Calculated properties

When the (001) surface of PdAu2Cu2Zn2 [C2/m] (18.8 Å film) is calculated with DFT (r2SCAN), the mean NN distance is 2.642 Å, the slab thickness between the outermost nuclei is 17.81 Å and the shortest interatomic distance is 2.610 Å.
We ran hybrid DFT (HSE06) on the (1 0 0) Ag2TeI4 surface [I4/m, No. 87] (12.0 Å thick layer) and found that its mean NN distance is 2.819 Å, its slab thickness between the outermost nuclei is 11.73 Å and its shortest interatomic distance is 2.735 Å.
We ran DFT (r2SCAN) on the (111) surface of CoPt3 [Pm-3m] (11.1 Å film) and found that its mean NN distance is 2.684 Å, its slab thickness between the outermost nuclei is 8.909 Å and its shortest interatomic distance is 2.655 Å.
When the (10-10) surface of NbIrIn [P-62m] (6.7 Å film) is calculated with DFT (r2SCAN), the mean NN distance is 2.705 Å, the slab thickness between the outermost nuclei is 4.747 Å and the shortest interatomic distance is 2.612 Å.
When a two-dimensional structure of Nb2IrS6 [C2/m, No. 12] (2-layer-thick film) is calculated with r2SCAN+D3(BJ), the mean NN distance is 2.410 Å, the thickness between the outermost atoms is 9.203 Å and the mean interlayer distance is 6.035 Å.
When the (1 0 1) Ru4CuAl5 surface [P4/mmm, No. 123] (11.8 Å thick layer) is calculated with DFT (r2SCAN), the mean NN distance is 2.510 Å, the slab thickness between the outermost nuclei is 11.08 Å and the shortest interatomic distance is 2.436 Å.
We ran DFT (r2SCAN) on the (0 0 1) VRh surface [P2/m, No. 10] (13.0 Å thick layer) and found that its mean NN distance is 2.547 Å, its slab thickness between the outermost nuclei is 10.82 Å and its shortest interatomic distance is 2.519 Å.
We ran DFT (PBEsol) on a (11-20) film of Pt2Ag (about 12 Å thick ({110} on the underlying cubic axes), with Au for the outermost Ag) and found that its mean NN distance is 2.694 Å, its thickness between the outermost atoms is 11.17 Å and its nearest-neighbour separation between a substitutional atom and the host film is 2.725 Å.
We ran DFT (r2SCAN) on the (11-20) surface of Hf3VAl2C2 [P3m1] (7.9 Å film) (remark: doubtful) and found that its mean NN distance is 2.256 Å, its slab thickness between the outermost nuclei is 6.612 Å and its shortest interatomic distance is 1.954 Å.
We ran DFT (r2SCAN) on the (1 0 0) HfTiCu3 surface [P4/nmm, No. 129] (7.9 Å thick layer) and found that its mean NN distance is 2.555 Å, its slab thickness between the outermost nuclei is 6.351 Å and its shortest interatomic distance is 2.484 Å.
When the (1 1 0) TiNi4 surface [I4/m, No. 87] (4.0 Å thick layer) is calculated with DFT (r2SCAN), the mean NN distance is 2.387 Å, the slab thickness between the outermost nuclei is 2.964 Å and the shortest interatomic distance is 2.368 Å.
We ran DFT (r2SCAN) on the (1 0 0) Mg2Ir2Si surface [P4/mbm, No. 127] (9.1 Å thick layer) and found that its mean NN distance is 2.446 Å, its slab thickness between the outermost nuclei is 8.222 Å and its shortest interatomic distance is 2.220 Å.
When the (11-20) surface of NiCu5 [P-3m1] (3.8 Å film) is calculated with DFT (r2SCAN), the mean NN distance is 2.411 Å, the slab thickness between the outermost nuclei is 2.412 Å and the shortest interatomic distance is 2.238 Å.
We ran DFT (r2SCAN) on the (1 1 0) RhPt3 surface [P4/mmm, No. 123] (3.9 Å thick layer) and found that its mean NN distance is 2.643 Å, its slab thickness between the outermost nuclei is 1.926 Å and its shortest interatomic distance is 2.584 Å.
When the (11-20) surface of MgAuP [P3m1] (8.2 Å film) is calculated with DFT (PBEsol), the mean NN distance is 2.429 Å, the slab thickness between the outermost nuclei is 6.686 Å and the shortest interatomic distance is 2.316 Å.
We ran DFT (r2SCAN) on the (11-20) surface of Ti4AlC2S [P-6m2] (6.2 Å film) and found that its mean NN distance is 2.168 Å, its slab thickness between the outermost nuclei is 5.573 Å and its shortest interatomic distance is 1.994 Å.
When a two-dimensional structure of Hf3S3Se2Te [Cm, No. 8] (2-layer-thick film) is calculated with HSE06+D3, the mean NN distance is 2.589 Å, the thickness between the outermost atoms is 9.865 Å and the mean interlayer distance is 6.425 Å.
We ran DFT (PBEsol) on the (11-20) RhCo2Ni surface [P3m1, No. 156] (7.7 Å thick layer) and found that its mean NN distance is 2.398 Å, its slab thickness between the outermost nuclei is 6.523 Å and its shortest interatomic distance is 2.345 Å.
We ran DFT (PBEsol) on a (100) film of Fe3Pt (about 7 Å thick, with Mn for the outermost Fe) and found that its mean NN distance is 2.486 Å, its thickness between the outermost atoms is 6.048 Å and its nearest-neighbour separation between a substitutional atom and the host film is 2.480 Å.
We ran DFT (r2SCAN) on the (1 0 0) La2RuZn4 surface [P4/nmm, No. 129] (7.1 Å thick layer) and found that its mean NN distance is 2.619 Å, its slab thickness between the outermost nuclei is 6.069 Å and its shortest interatomic distance is 2.468 Å.
We ran DFT (r2SCAN) on the (11-20) CaScSe2 surface [R-3m, No. 166] (7.9 Å thick layer) and found that its mean NN distance is 2.706 Å, its slab thickness between the outermost nuclei is 6.206 Å and its shortest interatomic distance is 2.586 Å.
When the (0 0 1) PdAgO2 surface [P2/m, No. 10] (14.0 Å thick layer) is calculated with DFT (r2SCAN), the mean NN distance is 2.035 Å, the slab thickness between the outermost nuclei is 12.81 Å and the shortest interatomic distance is 1.985 Å.
We ran hybrid DFT (HSE06) on the (0 1 0) Cd4S3Se surface [Pmn21, No. 31] (14.4 Å thick layer) and found that its mean NN distance is 2.522 Å, its slab thickness between the outermost nuclei is 12.73 Å and its shortest interatomic distance is 2.418 Å.
We ran DFT (r2SCAN) on the (1 1 0) NbIrCuAl surface [F-43m, No. 216] (6.5 Å thick layer) and found that its mean NN distance is 2.573 Å, its slab thickness between the outermost nuclei is 4.650 Å and its shortest interatomic distance is 2.510 Å.
We ran DFT (r2SCAN) on the (0 0 1) CdAs2 surface [P21/c, No. 14] (8.2 Å thick layer) and found that its mean NN distance is 2.464 Å, its slab thickness between the outermost nuclei is 6.811 Å and its shortest interatomic distance is 2.392 Å.
When the (0 0 1) AgAuTe surface [C2/m, No. 12] (5.6 Å thick layer) is calculated with DFT (PBEsol), the mean NN distance is 2.650 Å, the slab thickness between the outermost nuclei is 3.956 Å and the shortest interatomic distance is 2.635 Å.
We ran hybrid DFT (HSE06) on the (0 1 0) Cd4HgSe2Te3 surface [R3m, No. 160] (4.5 Å thick layer) and found that its mean NN distance is 2.657 Å, its slab thickness between the outermost nuclei is 2.983 Å and its shortest interatomic distance is 2.579 Å.
When the (1 1 0) TiTaMoRh surface [F-43m, No. 216] (11.1 Å thick layer) is calculated with DFT (r2SCAN), the mean NN distance is 2.662 Å, the slab thickness between the outermost nuclei is 8.836 Å and the shortest interatomic distance is 2.616 Å.
We ran DFT (PBEsol) on the (001) surface of TeSe [P212121] (5.6 Å film) and found that its mean NN distance is 2.520 Å, its slab thickness between the outermost nuclei is 4.342 Å and its shortest interatomic distance is 2.508 Å.
We ran DFT (r2SCAN) on the (1 0 1) Y5CuGa4 surface [P4/mmm, No. 123] (3.4 Å thick layer) and found that its mean NN distance is 2.821 Å, its slab thickness between the outermost nuclei is 2.841 Å and its shortest interatomic distance is 2.756 Å.
We ran DFT (r2SCAN) on the (0 0 1) Pd4As surface [P-421c, No. 114] (8.5 Å thick layer) and found that its mean NN distance is 2.422 Å, its slab thickness between the outermost nuclei is 7.155 Å and its shortest interatomic distance is 2.381 Å.
When the (0 1 0) InGa2BAs4 surface [Cm, No. 8] (3.9 Å thick layer) is calculated with hybrid DFT (HSE06), the mean NN distance is 2.227 Å, the slab thickness between the outermost nuclei is 3.171 Å and the shortest interatomic distance is 1.978 Å.